{"compound": "CdAl4Se7", "space_group": "C2/c", "method": "SevenNet-0+D3(BJ) (machine-learned potential)", "volume [Å³/atom]": 25.5}